DFT results

## hexagonal intermetallic Mg4IrPtAl2(11-20) slab (space group P-6m2, #187), 4.3 Å thick
PET-OMat-S (machine-learned potential) results
γ_surf: 1.09 J m⁻²

## delta-Al3Ni2 (space group P-3m1), (11-20) surface, 6.0 Å film
PET-OMat-S (machine-learned potential) results
γ_surf: 1.63 J m⁻²